First-principles data

CsAgBr$_{2}$, (100) slab, about 10 Å thick, with gold in place of the outermost silver; HSEsol; calculated band gap 3.48 eV
orthorhombic ordered InP$_{0.25}$As$_{0.25}$Sb$_{0.5}$ in Amm2, No. 38; WC; volume 30.9 Å³/atom
orthorhombic ZrTaMo$_{14}$ in Cmmm, No. 65, neutral vacant molybdenum site (site 1 of 6), 32-atom cell, chemical potentials of the pure elements; PBEsol; defect formation energy 3.80 eV
AgCu2Al4 in R-3m, neutral Cu vacancy, 28-atom cell, from the pure elements; r2SCAN+SOC; defect formation energy 0.87 eV
orthorhombic NbRu$_{4}$CuAl$_{4}$ in Amm2, No. 38, neutral antisite aluminum on the ruthenium sublattice (next to 4 Al, 4 Nb and 6 Ru), 40-atom host supercell; r2SCAN; density of states within about 0.4 eV of the Fermi level 0.333 states/eV per atom
trigonal Ag$_{4}$CuIn in P3m1, No. 156, (11$\bar{2}$0) surface plane, 7.3 Å thick film; PBEsol; work function 4.27 eV
ScIn6GaN8 in C2/m, neutral In vacancy (site 2 of 3), 32-atom cell, from the pure elements; r2SCAN; defect formation energy 4.75 eV
rhombohedral Ba$_{4}$LaRu$_{3}$O$_{12}$ in R$\bar{3}$m, No. 166, iridium replacing ruthenium (site 1 of 2), 1 in every 6 substituted; r2SCAN (remark: not the ground state; doubtful); substitution energy 0.76 eV
monoclinic CuAg$_{3}$P$_{4}$Se$_{4}$ in Pm, No. 6; r2SCAN; energy of formation -0.10 eV/atom
orthorhombic ordered Hf$_{0.125}$Zr$_{0.125}$Ti$_{0.75}$N in Fmmm, No. 69; PBEsol; volume 9.9 Å³/atom
chalcopyrite-type CuPN$_{2}$, platinum replacing phosphorus, x_Pt = 10%; HSE06; calculated widest gap near the Fermi level 1.621 eV; calculated gap between filled and empty levels 0.803 eV; net spin moment of the cell 1 μB; largest spin moment on one atom 0.391 μB
tetragonal Pt$_{8}$Ag in I4/mmm, No. 139, neutral boron interstitial, 27-atom cell, Pt-rich growth conditions; PET-OMat-S (machine-learned potential); defect formation energy -0.55 eV
monoclinic Pd$_{2}$AuAg$_{2}$In$_{2}$ in C2/m, No. 12, (100) surface plane, 9.1 Å thick film; HSE06; density of states within about 0.2 eV of the Fermi level 0.333 states/eV per atom
trigonal ordered K$_{0.5}$Na$_{0.5}$GeAs in P3m1, No. 156, (11$\bar{2}$0) surface plane, 7.6 Å thick film; TASK; electron affinity 1.97 eV
orthorhombic Ta$_{5}$Sn in Cmmm, No. 65, (010) surface plane, 6.8 Å thick film; PBEsol; work function 5.11 eV
tetragonal RuPt$_{5}$ in P4/mmm, No. 123, (110) surface plane, 7.7 Å thick film; SevenNet-l3i5 (machine-learned potential); surface energy 1.75 J/m2